{"compound": "monoclinic HfO2", "space_group": "P21/c", "system": "Fe on Hf's site, in its lowest form at each charge", "method": "DFT-r2SCAN", "remark": "not checked against measurements", "defect relaxation volume in charge state -2 at E_F = E_VBM [Å^3]": 3.8, "relaxation volume for q = -2, E_F at the CBM [Å^3]": 2.1}
{"compound": "4H-SiC", "space_group": "P63mc", "system": "interstitial N, in the lowest form on its migration path", "method": "DFT-r2SCAN", "remark": "a rival form or path lies close; not checked against measurements", "defect relaxation volume in charge state -1 at E_F = E_VBM [Å^3]": 10.8, "relaxation volume for q = -1, E_F at the CBM [Å^3]": 10.4}
{"compound": "quartz (silica)", "space_group": "P3_221", "system": "O(i)-H(i), most stable configuration of each charge state", "method": "DD-r2SCAN", "remark": "not checked against measurements", "defect relaxation volume in charge state -1 at E_F = E_VBM [Å^3]": 22.1, "relaxation volume for q = -1, E_F at the CBM [Å^3]": 1.5, "slope of defect formation energy vs. (001) biaxial tensile strain, charge state -1, Fermi level at VBM [meV/%]": -84, "rate of change of the formation energy with uniaxial-stress tensile strain along [100], q = -1, Fermi energy at the valence band edge, lowest value over orientations [meV/%]": -50, "maximum strain derivative of the defect formation energy over orientations, uniaxial tension along [100], charge state -1, Fermi level at the VBM [meV/%]": -8}
{"compound": "theta-Al2O3", "space_group": "C2/m", "system": "F on O's site next to a vacancy of Al, in its lowest form at each charge", "method": "DD-r2SCAN", "remark": "not checked against measurements", "relaxation volume of the defect with charge 0 [Å^3]": -1.4}
{"compound": "aluminum nitride (AlN)", "space_group": "F-43m", "system": "substitutional P on the N site at the (111) intrinsic stacking fault, charge state 0", "method": "r2SCAN (VASP)", "relaxation volume at a bulk-like site far from the fault plane [Å^3]": 15.5}
{"compound": "HZO (HfZrO4)", "space_group": "Pc", "system": "Ta(Hf), ordered alloy, ground-state structure in each charge state", "method": "DFT-r2SCAN", "remark": "not checked against measurements", "relaxation volume of the defect with charge 0 [Å^3]": -1.5}
{"compound": "zinc-blende SiGe", "system": "Se(Si), ordered alloy, ground-state structure in each charge state", "method": "DFT-HSE06", "remark": "not checked against measurements", "defect relaxation volume in charge state +1 at E_F = E_VBM [Å^3]": 9.3, "relaxation volume for q = +1, E_F at the CBM [Å^3]": 6.5, "slope of defect formation energy vs. (001) biaxial tensile strain, charge state +1, Fermi level at VBM [meV/%]": -64, "first derivative of the defect formation energy with respect to tensile strain, [110] uniaxial stress, q = +1, Fermi level pinned at the top of the valence band [meV/%]": -31}
{"compound": "silicon (Si)", "system": "H(i), in the lowest-energy configuration along its migration path", "method": "DFT-HSE06", "remark": "the same calculation in r2SCAN missed its lab check", "defect relaxation volume in charge state +1 at E_F = E_VBM [Å^3]": 9.3, "relaxation volume for q = +1, E_F at the CBM [Å^3]": 6.4}
{"compound": "baddeleyite (zirconia)", "system": "O(i)-Cl(O), most stable configuration of each charge state", "method": "DD-r2SCAN", "remark": "not checked against measurements", "defect relaxation volume in charge state -2 at E_F = E_VBM [Å^3]": 12.1, "relaxation volume for q = -2, E_F at the CBM [Å^3]": 11.5}
{"compound": "β-gallium oxide", "system": "Li(i)-N(O), most stable configuration of each charge state", "method": "DFT-HSE06", "remark": "not checked against measurements", "relaxation volume of the defect with charge 0 [Å^3]": 8.8, "slope of the defect formation energy versus biaxial strain in the (001) plane (tensile positive) for charge state 0 [meV/%]": -202, "strain derivative of the defect formation energy under uniaxial tension along [100], charge state 0 [meV/%]": -121}
{"compound": "MnP-type nickel monosilicide", "space_group": "Pnma", "system": "Pt(Ni)", "method": "DFT-r2SCAN", "remark": "not checked against measurements", "relaxation volume [Å^3]": 7.1, "strain derivative of the formation energy under tensile biaxial strain in the (001) plane [meV/%]": -90, "slope of defect formation energy vs. axial tensile strain, uniaxial stress in the [100] direction [meV/%]": -30}
{"compound": "TiAlN2", "space_group": "I4_1/amd", "system": "H(i), another low-energy configuration, H with 1 neighboring N, 1.00 Å from the closest N site of the perfect crystal", "method": "DFT-r2SCAN", "remark": "rough, from a coarse k-mesh", "relaxation volume [Å^3]": 3.9}
{"compound": "IGZO (InGaZnO4)", "space_group": "P2/m", "system": "W(In), cation-ordered phase, lowest-total-energy configuration at each defect charge", "method": "DFT-r2SCAN", "remark": "not checked against measurements", "defect relaxation volume in charge state +1 at E_F = E_VBM [Å^3]": -0.2, "relaxation volume for q = +1, E_F at the CBM [Å^3]": 2.9}
{"compound": "β-silicon nitride", "space_group": "P6_3/m", "system": "Y(Si), most stable configuration of each charge state", "method": "DFT-HSE06", "remark": "not checked against measurements", "defect relaxation volume in charge state -1 at E_F = E_VBM [Å^3]": 17.4, "relaxation volume for q = -1, E_F at the CBM [Å^3]": 15.1, "slope of defect formation energy vs. (001) biaxial tensile strain, charge state -1, Fermi level at VBM [meV/%]": -363, "rate of change of the formation energy with uniaxial-stress tensile strain along [100], q = -1, Fermi energy at the valence band edge, lowest value over orientations [meV/%]": -172, "maximum strain derivative of the defect formation energy over orientations, uniaxial tension along [100], charge state -1, Fermi level at the VBM [meV/%]": -55}
{"compound": "c-indium oxide", "system": "Ca(i), in the lowest-energy configuration along its migration path", "method": "DFT-r2SCAN", "remark": "not checked against measurements", "defect relaxation volume in charge state +2 at E_F = E_VBM [Å^3]": 16.2, "relaxation volume for q = +2, E_F at the CBM [Å^3]": 27.0}
{"compound": "wurtzite GaN", "space_group": "P63mc", "system": "interstitial Rh, in its lowest form at each charge", "method": "DFT-r2SCAN", "remark": "not checked against measurements", "relaxation volume of the defect with charge 0 [Å^3]": 20.6, "slope of the defect formation energy versus biaxial strain in the (001) plane (tensile positive) for charge state 0 [meV/%]": -393, "rate of change of the formation energy with uniaxial-stress tensile strain along [100], q = 0, lowest value over orientations [meV/%]": -158, "strain derivative of the defect formation energy for uniaxial stress along [100] (tensile strain positive), charge state 0, maximum over defect orientations [meV/%]": -114}
{"compound": "B2 nickel monoaluminide", "system": "W(Ni)", "method": "RPBE", "remark": "not checked against measurements", "relaxation volume [Å^3]": 8.9, "strain derivative of the formation energy under tensile biaxial strain in the (001) plane [meV/%]": -57, "slope of defect formation energy vs. axial tensile strain, uniaxial stress in the [100] direction [meV/%]": -17}
{"compound": "magnesium oxide (MgO)", "system": "Zr(Mg), most stable configuration of each charge state", "method": "DFT-r2SCAN", "remark": "not checked against measurements", "relaxation volume of the defect with charge 0 [Å^3]": 10.7}
{"compound": "carbon (C)", "space_group": "Fd-3m", "system": "As(C), most stable configuration of each charge state", "method": "DD-r2SCAN", "relaxation volume of the defect with charge 0 [Å^3]": 11.7, "slope of the defect formation energy versus biaxial strain in the (001) plane (tensile positive) for charge state 0 [meV/%]": -610, "rate of change of the formation energy with uniaxial-stress tensile strain along [110], q = 0, lowest value over orientations [meV/%]": -344, "strain derivative of the defect formation energy for uniaxial stress along [110] (tensile strain positive), charge state 0, maximum over defect orientations [meV/%]": -260}
{"compound": "C54 titanium disilicide", "system": "Ge(Ti)", "method": "DFT-r2SCAN", "remark": "not checked against measurements", "relaxation volume [Å^3]": 5.2, "strain derivative of the formation energy under tensile biaxial strain in the (001) plane [meV/%]": -2, "slope of defect formation energy vs. axial tensile strain, uniaxial stress in the [100] direction [meV/%]": 32}
{"compound": "Ta", "space_group": "Im-3m", "system": "Nb on Ta's site", "method": "RPBE", "remark": "the same calculation in PBEsol missed its lab check", "relaxation volume [Å^3]": -0.2, "strain derivative of the formation energy under tensile biaxial strain in the (110) plane [meV/%]": 2, "slope of defect formation energy vs. axial tensile strain, uniaxial stress in the [100] direction [meV/%]": 1}
{"compound": "rutile tin dioxide", "system": "V(O)-N(O), most stable configuration of each charge state", "method": "DFT-HSE06", "remark": "not checked against measurements", "defect relaxation volume in charge state +2 at E_F = E_VBM [Å^3]": 4.0, "relaxation volume for q = +2, E_F at the CBM [Å^3]": 21.6}
{"compound": "α-molybdenum disilicide", "space_group": "I4/mmm", "system": "Sn(Si)", "method": "RPBE", "remark": "not checked against measurements", "relaxation volume [Å^3]": 9.9, "strain derivative of the formation energy under tensile biaxial strain in the (001) plane [meV/%]": -173, "slope of defect formation energy vs. axial tensile strain, uniaxial stress in the [100] direction [meV/%]": -65}
{"compound": "Re2Al", "space_group": "I4/mmm", "system": "Re(i)", "method": "DFT-r2SCAN", "remark": "a host atom left its site as it relaxed", "relaxation volume V_rel calculated with a supercell of 216 lattice sites [Å^3]": 24.9, "shortest defect–Re distance [Å]": 2.28, "net atomic charge of the Re defect atom from Bader analysis [e]": -2.32}
{"compound": "tungsten disilicide (WSi2)", "space_group": "I4/mmm", "system": "Al(Si)", "method": "DFT-r2SCAN", "relaxation volume V_rel calculated with a supercell of 225 lattice sites [Å^3]": 2.2, "shortest defect–Si distance [Å]": 2.57, "net atomic charge of the Al defect atom from Bader analysis [e]": 2.07}